Within harmonic transition-state theory on rev-vdW-DF2, Al(CH3CH(CH2)CH3)2 + RhCl3 → Al(CH3CH(CH2)CH3)2Cl + RhCl2 (all species adsorbed, RhAl(110), Al/Rh termination) (remark: this method missed its lab check on barriers) is found to have a log10 of the forward rate constant in s⁻¹ (200 °C, per site at unit coverages) of 5.3, a log10 of the forward rate constant in s⁻¹ (300 °C, per site at unit coverages) of 6.6 and a log10 of the forward rate constant in s⁻¹ (400 °C, per site at unit coverages) of 7.6. Within harmonic transition-state theory on optB88-vdW//rev-vdW-DF2, dissociation of adsorbed SiCl2F2 into SiCl2F* and F* on Si-terminated Mo5Si3(110) (remark: the same calculation in rev-vdW-DF2 missed its lab check on barriers) is found to have a log10 of the forward rate constant in s⁻¹ (200 °C) of 1.6, a log10 of the forward rate constant in s⁻¹ (300 °C) of 3.4, a log10 of the forward rate constant in s⁻¹ (400 °C) of 4.6, a log10 of the backward rate constant in s⁻¹ (300 °C, per site at unit coverages) of -0.8 and a log10 of the reaction probability per collision from the gas (300 °C) of -9.2. Within harmonic transition-state theory on optB88-vdW//rev-vdW-DF2, H loss from cyclo[C(CH2CH3)CH2CH2CH2CHCH]* to the surface, giving cyclo[C(CH2CH3)CH2CH2CHCHCH]* + H*, on Mo(110) (remark: the same calculation in rev-vdW-DF2 missed its lab check on barriers) is found to have a log10 of the forward rate constant in s⁻¹ (200 °C) of 11.5, a log10 of the forward rate constant in s⁻¹ (300 °C) of 11.9, a log10 of the forward rate constant in s⁻¹ (400 °C) of 12.2 and a log10 of the backward rate constant in s⁻¹ (300 °C, per site at unit coverages) of 5.2. the reaction Al(iPr-amd)Cl* → Al(iPr-amd)* + Cl* on Al/Co-terminated CoAl(110) (iPr-amd: N,N'-diisopropylacetamidinate) was studied in harmonic transition-state theory on rev-vdW-DF2 (remark: this method missed its lab check on barriers; the program warned about an electronic state), where its log10 of the forward rate constant in s⁻¹ (200 °C) equals 11.6, its log10 of the forward rate constant in s⁻¹ (300 °C) equals 11.8, its log10 of the forward rate constant in s⁻¹ (400 °C) equals 11.9 and its log10 of the backward rate constant in s⁻¹ (300 °C, per site at unit coverages) equals 10.4. Within harmonic transition-state theory on r2SCAN+rVV10//rev-vdW-DF2, OH(a) → H(a) + O(a) on the Ru(0001) surface predosed with iodine to a coverage of 5.9 atoms/nm² (A = 1.02 nm²) (remark: the same calculation in rev-vdW-DF2 missed its lab check on clean surfaces' barriers) is found to have a log10 of the forward rate constant in s⁻¹ (200 °C) of -0.1, a log10 of the forward rate constant in s⁻¹ (300 °C) of 2.1, a log10 of the forward rate constant in s⁻¹ (400 °C) of 3.6 and a log10 of the backward rate constant in s⁻¹ (300 °C, per site at unit coverages) of 0.1. Within harmonic transition-state theory on rev-vdW-DF2, the reaction CH3C(CH2)N* → CH2C(CH2)N* + H* on Si-terminated NiSi2(111) (remark: this method missed its lab check on barriers) is found to have a log10 of the forward rate constant in s⁻¹ (200 °C) of 3.3, a log10 of the forward rate constant in s⁻¹ (300 °C) of 4.9, a log10 of the forward rate constant in s⁻¹ (400 °C) of 6.0 and a log10 of the backward rate constant in s⁻¹ (300 °C, per site at unit coverages) of 4.8. Within harmonic transition-state theory on rev-vdW-DF2, the reaction CCCC* → CCC* + C* on Al-terminated RuAl(100) (remark: this method missed its lab check on barriers) is found to have a log10 of the forward rate constant in s⁻¹ (200 °C) of -8.0, a log10 of the forward rate constant in s⁻¹ (300 °C) of -4.3, a log10 of the forward rate constant in s⁻¹ (400 °C) of -1.7 and a log10 of the backward rate constant in s⁻¹ (300 °C, per site at unit coverages) of 5.4. Within harmonic transition-state theory on r2SCAN+rVV10//rev-vdW-DF2, CCCCC* → CCCC* + C* on Ir(111) (remark: the same calculation in rev-vdW-DF2 missed its lab check on barriers) is found to have a log10 of the forward rate constant in s⁻¹ (200 °C) of 0.6, a log10 of the forward rate constant in s⁻¹ (300 °C) of 2.7, a log10 of the forward rate constant in s⁻¹ (400 °C) of 4.1 and a log10 of the backward rate constant in s⁻¹ (300 °C, per site at unit coverages) of 0.3.